When NiAl (Pm-3m) (in tension along [210], other stresses relaxed) is calculated with r2SCAN, the transverse strain perpendicular to the loading direction and to [001] at 15% tensile strain is -3.5 %, the transverse strain perpendicular to the loading direction and to [001] at 17.5% tensile strain is -4.1 %, the transverse strain perpendicular to the loading direction and to [001] at 20% tensile strain is -4.8 %, the transverse strain perpendicular to the loading direction and to [001] at 22.5% tensile strain is -5.4 %, the transverse strain perpendicular to the loading direction and to [001] at 25% tensile strain is -6.0 % and the transverse strain perpendicular to the loading direction and to [001] at 27.5% tensile strain is -6.6 %. We ran r2SCAN on ZnO (P63mc) (wurtzite structure, under a constant hydrostatic pressure of 8 GPa, in tension along [2-1-10], other stresses relaxed, stress and strain counted from the hydrostatic state) and found that its lateral strain ε_lat parallel to [0001] at 1% axial extension is -0.3 %, its lateral strain ε_lat parallel to [0001] at 2.5% axial extension is -0.8 %, its lateral strain ε_lat parallel to [0001] at 5% axial extension is -1.7 %, its lateral strain ε_lat parallel to [0001] at 7.5% axial extension is -2.6 %, its lateral strain ε_lat parallel to [0001] at 10% axial extension is -3.6 % and its lateral strain ε_lat parallel to [0001] at 12.5% axial extension is -4.9 %. When an ordered alloy with Sb on 1 of 16 Cu sites in Cu (Fm-3m) (neutral Cu15Sb cell of symmetry Im-3m, in tension along [110], other stresses relaxed) is calculated with r2SCAN, the transverse strain perpendicular to the loading direction and to [001] at 8.8% tensile strain is 2.3 % and the transverse strain perpendicular to the loading direction and to [001] at 10% tensile strain is 3.1 %. When Ge1 Ni1 (Pnma) (MnP-type phase, cell edges b < a < c, stretched along [100] with zero transverse and shear stresses) is calculated with r2SCAN, the transverse strain perpendicular to the loading direction and to [010] at 26.2% tensile strain is -1.7 % and the transverse strain perpendicular to the loading direction and to [010] at 27.5% tensile strain is -2.5 %. When Rh (Fm-3m) ([211] tensile deformation with full transverse and shear relaxation) is calculated with r2SCAN (remark: run without spin, though a magnetic state lies lower at the highest stress; past the first instability in r2SCAN), the lateral strain ε_lat parallel to [01-1] at 10% axial extension is -2.1 %, the lateral strain ε_lat parallel to [01-1] at 12.5% axial extension is -2.5 %, the lateral strain ε_lat parallel to [01-1] at 15% axial extension is -3.0 % and the lateral strain ε_lat parallel to [01-1] at 17.5% axial extension is -3.4 %. We ran r2SCAN on Al1 Ti1 (P4/mmm) (L1_0 structure under [110] compression, free to relax in all other stress components) (remark: past the first instability in r2SCAN) and found that its lateral strain ε_lat parallel to [001] at 26% axial shortening is 10.4 %, its lateral strain ε_lat parallel to [001] at 28% axial shortening is 11.2 % and its lateral strain ε_lat parallel to [001] at 30% axial shortening is 11.8 %. When ordered Be-for-Ge substitution (1 per 16 Ge sites) in Ge (Fd-3m) (neutral Ge15Be supercell, space group R3m, uniaxial tension along [111], all other stress components relaxed) is calculated with r2SCAN, the lateral strain ε_lat parallel to [1-10] at 1% axial extension is -0.1 %, the lateral strain ε_lat parallel to [1-10] at 2.5% axial extension is -0.4 %, the lateral strain ε_lat parallel to [1-10] at 5% axial extension is -1.0 %, the lateral strain ε_lat parallel to [1-10] at 7.5% axial extension is -1.5 %, the lateral strain ε_lat parallel to [1-10] at 10% axial extension is -1.8 % and the lateral strain ε_lat parallel to [1-10] at 12.5% axial extension is -2.0 %. We ran r2SCAN on Al1 Co1 (Pm-3m) (pulled along [100] under a steady isostatic pressure of 4 GPa, otherwise free to deform, stress and strain zeroed after pressurization) (remark: run without spin, though a magnetic state lies lower at the highest stress) and found that its transverse strain perpendicular to the loading direction and to [010] at 1% tensile strain is -0.3 %, its transverse strain perpendicular to the loading direction and to [010] at 2.5% tensile strain is -0.7 %, its transverse strain perpendicular to the loading direction and to [010] at 5% tensile strain is -1.4 %, its transverse strain perpendicular to the loading direction and to [010] at 7.5% tensile strain is -2.2 %, its transverse strain perpendicular to the loading direction and to [010] at 10% tensile strain is -2.9 % and its transverse strain perpendicular to the loading direction and to [010] at 12.5% tensile strain is -3.6 %. When C1 Si1 (P6_3mc) (6H structure, tensile strain applied along [0001], other strain components free to relax) is calculated with r2SCAN, the transverse strain perpendicular to the loading direction and to [2-1-10] at 15% tensile strain is -0.4 %, the transverse strain perpendicular to the loading direction and to [2-1-10] at 15.7% tensile strain is -0.4 %, the transverse strain perpendicular to the loading direction and to [2-1-10] at 16.2% tensile strain is -0.4 %, the transverse strain perpendicular to the loading direction and to [2-1-10] at 16.9% tensile strain is -0.4 % and the transverse strain perpendicular to the loading direction and to [2-1-10] at 17.5% tensile strain is -0.3 %. When Pt (Fm-3m) (in tension along [100], other stresses relaxed) is calculated with r2SCAN (remark: a lower, probably false magnetic state was set aside; past the first instability in r2SCAN), the lateral strain ε_lat parallel to [010] at 37.5% axial extension is -7.4 % and the lateral strain ε_lat parallel to [010] at 40% axial extension is -7.5 %. When ordered Te-for-Mo substitution (1 per 16 Mo sites) in Mo (Im-3m) (neutral Mo15Te supercell, space group Pm-3m, uniaxial tension along [100], transverse stresses relaxed) is calculated with r2SCAN, the transverse strain perpendicular to the loading direction and to [010] at 13.4% tensile strain is -4.0 %, the transverse strain perpendicular to the loading direction and to [010] at 15% tensile strain is -4.6 % and the transverse strain perpendicular to the loading direction and to [010] at 17.5% tensile strain is -5.7 %. We ran r2SCAN on Ce1 O2 (Fm-3m) (CaF2-type, under uniaxial tensile stress along [100]) (remark: run without spin, though a magnetic state lies lower at the highest stress) and found that its transverse strain perpendicular to the loading direction and to [010] at 1% tensile strain is -0.2 %, its transverse strain perpendicular to the loading direction and to [010] at 2.5% tensile strain is -0.6 % and its transverse strain perpendicular to the loading direction and to [010] at 5% tensile strain is -1.1 %. When ordered B-for-In substitution (1 per 8 In sites) in In1 P1 (F-43m) (neutral In7BP8 supercell, space group F-43m, uniaxial tension along [111], all other stress components relaxed) is calculated with r2SCAN (remark: the structure may change to another form before the highest stress), the lateral strain ε_lat parallel to [1-10] at 5.3% axial extension is -0.9 %, the lateral strain ε_lat parallel to [1-10] at 7.8% axial extension is -1.2 %, the lateral strain ε_lat parallel to [1-10] at 10.3% axial extension is -1.5 %, the lateral strain ε_lat parallel to [1-10] at 12.8% axial extension is -1.7 %, the lateral strain ε_lat parallel to [1-10] at 15.3% axial extension is -1.9 % and the lateral strain ε_lat parallel to [1-10] at 17.8% axial extension is -2.1 %. We ran r2SCAN on B2 Zr1 (P6/mmm) (AlB2-type phase, stretched in the [10-10] direction under uniaxial stress conditions) and found that its lateral strain ε_lat parallel to [-12-10] at 12.5% axial extension is -1.1 %. We ran r2SCAN on Ga1 N1 (F-43m) ([110] tensile deformation with full transverse and shear relaxation) and found that its transverse strain perpendicular to the loading direction and to [001] at 30% tensile strain is 1.6 % and its transverse strain perpendicular to the loading direction and to [001] at 32.5% tensile strain is 0.5 %. When PtAl2 (Fm-3m) (fluorite-type structure, under a constant hydrostatic tension of 2 GPa, in tension along [100], other stresses relaxed, stress and strain counted from the hydrostatic state) is calculated with r2SCAN (remark: past the first instability in r2SCAN), the transverse strain perpendicular to the loading direction and to [010] at 55% tensile strain is -11.9 %, the transverse strain perpendicular to the loading direction and to [010] at 57.5% tensile strain is -12.1 % and the transverse strain perpendicular to the loading direction and to [010] at 60% tensile strain is -12.3 %. We ran r2SCAN on NbSi2 (P6222) (C40 structure, in tension along [10-10], other stresses relaxed) and found that its transverse strain perpendicular to the loading direction and to [-12-10] at 15% tensile strain is -2.2 %, its transverse strain perpendicular to the loading direction and to [-12-10] at 17.5% tensile strain is -2.8 % and its transverse strain perpendicular to the loading direction and to [-12-10] at 20% tensile strain is -3.9 %. When TaAl3 (I4/mmm) (D022 structure, under a constant hydrostatic pressure of 8 GPa, in tension along [100], other stresses relaxed, stress and strain counted from the hydrostatic state) is calculated with r2SCAN (remark: past the first instability in r2SCAN), the lateral strain ε_lat parallel to [010] at 17.5% axial extension is -19.1 %. We ran r2SCAN on Ge1 Te1 (R3m) (polar rhombohedral structure, in compression along [2-1-10], other stresses relaxed) (remark: past the first instability in r2SCAN) and found that its lateral strain ε_lat parallel to [01-10] at 14% axial shortening is 9.1 %, its lateral strain ε_lat parallel to [01-10] at 16% axial shortening is 10.1 %, its lateral strain ε_lat parallel to [01-10] at 18% axial shortening is 10.6 %, its lateral strain ε_lat parallel to [01-10] at 19% axial shortening is 10.2 %, its lateral strain ε_lat parallel to [01-10] at 19.5% axial shortening is 10.1 % and its lateral strain ε_lat parallel to [01-10] at 20% axial shortening is 9.9 %. We ran r2SCAN on ZrC (Fm-3m) (in tension along [111], other stresses relaxed) (remark: past the first instability in r2SCAN) and found that its lateral strain ε_lat parallel to [1-10] at 32.5% axial extension is -4.0 %, its lateral strain ε_lat parallel to [1-10] at 35% axial extension is -4.4 %, its lateral strain ε_lat parallel to [1-10] at 37.5% axial extension is -4.7 % and its lateral strain ε_lat parallel to [1-10] at 40% axial extension is -5.4 %. When Al3 Ti1 (I4/mmm) (D0₂₂, ideal tension in [001], relaxed transverse and shear stresses) is calculated with r2SCAN, the transverse strain perpendicular to the loading direction and to [100] at 1% tensile strain is -0.2 %, the transverse strain perpendicular to the loading direction and to [100] at 2.5% tensile strain is -0.4 %, the transverse strain perpendicular to the loading direction and to [100] at 5% tensile strain is -0.6 %, the transverse strain perpendicular to the loading direction and to [100] at 7.5% tensile strain is -0.8 %, the transverse strain perpendicular to the loading direction and to [100] at 10% tensile strain is -1.0 % and the transverse strain perpendicular to the loading direction and to [100] at 12.5% tensile strain is -1.2 %. When NaCl (Fm-3m) (in tension along [100], other stresses relaxed) is calculated with r2SCAN, the transverse strain perpendicular to the loading direction and to [010] at 9.4% tensile strain is -1.2 % and the transverse strain perpendicular to the loading direction and to [010] at 10% tensile strain is -1.3 %. We ran r2SCAN on N1 Zr1 (Fm-3m) (pulled along [111] under a steady isostatic pressure of 8 GPa, otherwise free to deform, stress and strain zeroed after pressurization) and found that its transverse strain perpendicular to the loading direction and to [1-10] at 1% tensile strain is -0.3 %, its transverse strain perpendicular to the loading direction and to [1-10] at 2.5% tensile strain is -0.7 %, its transverse strain perpendicular to the loading direction and to [1-10] at 5% tensile strain is -1.4 %, its transverse strain perpendicular to the loading direction and to [1-10] at 7.5% tensile strain is -2.1 %, its transverse strain perpendicular to the loading direction and to [1-10] at 10% tensile strain is -2.6 % and its transverse strain perpendicular to the loading direction and to [1-10] at 12.5% tensile strain is -3.1 %. When Si2 V1 (P6_222) (C40-type structure, tensile axis [2-1-10], uniaxial stress state) is calculated with r2SCAN (remark: run without spin, though a magnetic state lies lower at the highest stress), the transverse strain perpendicular to the loading direction and to [0001] at 1% tensile strain is -0.1 %, the transverse strain perpendicular to the loading direction and to [0001] at 2.5% tensile strain is -0.2 %, the transverse strain perpendicular to the loading direction and to [0001] at 5% tensile strain is -0.4 %, the transverse strain perpendicular to the loading direction and to [0001] at 7.5% tensile strain is -0.6 %, the transverse strain perpendicular to the loading direction and to [0001] at 10% tensile strain is -0.6 % and the transverse strain perpendicular to the loading direction and to [0001] at 12.5% tensile strain is -0.7 %.